First-principles data

## amorphous In-Zn mixed oxide with a molar In-to-Zn ratio of 1:3, In atom (with a share of the trapped electrons; neighbours O at 2.03, 2.17 and 2.18 Å; nearest metal Zn at 2.51 Å; 3.35 Å from the defect) at interstitial H (charge -1; as a hydroxyl; nearest metals Zn at 2.5 Å, Zn at 2.6 Å, Zn at 2.7 Å, Zn at 2.7 Å and In at 2.9 Å)
r²SCAN results
remark: a learned potential made the glass; it may ionize in a larger cell; metals trap two of the electrons, and in HSE06 such forms are almost never as stable as charge +1; includes a lasting rearrangement of the glass
gain of s electrons in the atom's sphere (relative to the same atom without the defect): 0.18

## a-InGaZnO (In:Ga:Zn = 3:2:1), In atom (with a share of the trapped electrons; neighbours O at 2.15, 2.18 and 2.33 Å; nearest metal In at 3.02 Å; 4.11 Å from the defect) at an O vacancy holding one H (charge -1; as H on metal; the missing O was bonded to 1 In, 1 Ga and 2 Zn; nearest metals Ga at 1.8 Å, Zn at 2.1 Å, In at 2.4 Å, Zn at 2.7 Å and Ga at 3.2 Å)
r²SCAN results
remark: a learned potential made the glass; it may ionize in a larger cell; metals trap two of the electrons, and in HSE06 such forms are almost never as stable as charge +1
gain of s electrons in the atom's sphere (relative to the same atom without the defect): 0.30

## amorphous In-Ga mixed oxide with a molar In-to-Ga ratio of 1:1, In atom (with a share of the trapped electrons; neighbours O at 2.06, 2.15 and 2.15 Å; nearest metal Ga at 2.57 Å; 1.32 Å from the defect) at an O vacancy (charge 0; the missing O was bonded to 1 In and 2 Ga; nearest metals In at 1.3 Å, Ga at 1.6 Å, In at 3.5 Å, Ga at 3.5 Å and Ga at 3.5 Å)
r²SCAN results
remark: a learned potential made the glass; includes a lasting rearrangement of the glass
gain of s electrons in the atom's sphere (relative to the same atom without the defect): 0.17